Simulation summary

## MgMo2O4 (I-4m2)
DFT (r2SCAN) results
ΔEf: -2.10 eV atom⁻¹

## MnSc2Se2S2 (Cm)
DFT (r2SCAN) results
ΔEf: -1.76 eV atom⁻¹

## Li2AgBi (F-43m)
r2SCAN+rVV10 results
ΔEf: -0.38 eV atom⁻¹

## Ca4ZrN4 (P-1)
r2SCAN+rVV10 results
ΔEf: -1.37 eV atom⁻¹

## SiSe (silicon monoselenide) (Cmc21)
r2SCAN+rVV10 results
ΔEf: -0.33 eV atom⁻¹

## Y4Al4O11 (P1)
DFT (r2SCAN) results
ΔEf: -3.46 eV atom⁻¹

## KNa2Mg2H7 (I4/mmm)
r2SCAN+rVV10 results
ΔEf: -0.32 eV atom⁻¹

## Ge3Te4 (R-3m)
DFT (r2SCAN) results
ΔEf: -0.01 eV atom⁻¹

## Ca4Ti3O10 (Pbca)
r2SCAN+U results
ΔEf: -3.43 eV atom⁻¹
measured: formation enthalpy = -5671.7 kJ/mol (298 K)

## clinokurchatovite (CaMgB2O5)
DFT (r2SCAN) results
ΔEf: -2.97 eV atom⁻¹

## ScCu4In (F-43m)
DFT (r2SCAN) results
ΔEf: -0.30 eV atom⁻¹

## RbSc5Te8 (C2/m)
DFT (r2SCAN) results
ΔEf: -1.47 eV atom⁻¹

## BaSrYSbO6 (F-43m)
DFT (r2SCAN) results
ΔEf: -2.92 eV atom⁻¹

## AgGa3As2Se2 (P-4m2)
DFT (r2SCAN) results
ΔEf: -0.48 eV atom⁻¹

## V2IrB2 (Pnnm)
DFT (r2SCAN) results
ΔEf: -0.75 eV atom⁻¹

## RbGa3 (I-4m2)
DFT (r2SCAN) results
ΔEf: -0.23 eV atom⁻¹